Calculated properties

With SOGGA, we obtain for a P dopant on an In site (P(In)) in InBi (space group P4/nmm, no. 129) (site fraction 1/16) (remark: doubtful: it includes the strain energy of another functional's geometry) an energy of substitution of 0.80 eV.